GGA-PBEsol run on Ag4Au2TaNbSe8 (space group P-4m2) finished: static relative permittivity = 7.1
GGA-PBEsol run on LiLa2CuO2Se2 (space group P-4m2) finished: static relative permittivity = 18.5
r²SCAN run on SrCa4CdSe6 (strontium calcium cadmium selenide) (space group C2/m), -3.6% biaxial strain in the (010) plane finished: static relative permittivity = 15.7
LDA+U run on BaSrZnMoO6 (space group F-43m) finished: static relative permittivity = 46.0
GGA-PBEsol run on Cs2K2ZnBiP (space group R3m) (remark: doubtful) finished: static relative permittivity = 10.1
LDA run on CsNaMg2As2 (cesium sodium magnesium arsenide) (space group P4mm) (remark: doubtful) finished: static relative permittivity = 13.9
r²SCAN run on Be2Zn2TeSe3 (space group Pm), +2% biaxial strain in the (100) plane, other dimensions held finished: static relative permittivity = 9.3
GGA-PBEsol run on Ba3HfTiSnO9 (space group P3m1) finished: static relative permittivity = 41.3
r²SCAN run on SrSbBiO6 (space group P312) finished: static relative permittivity = 9.8
r²SCAN+D3(BJ)-ATM run on Ruddlesden–Popper Sr3Ti2O7, +0.8% biaxial strain in the (001) plane finished: static relative permittivity = 376.0; vs measured: unstrained Sr3Ti2O7 (I4/mmm): static permittivity 58 (ceramic, microwave frequency)
GGA-PBEsol run on ordered Ba0.75Ca0.25Se (space group P4/mmm), -3% uniaxial strain along [110] finished: static relative permittivity = 20.3
GGA-PBEsol run on Ta2AsPO10 (space group P-4m2) finished: static relative permittivity = 15.9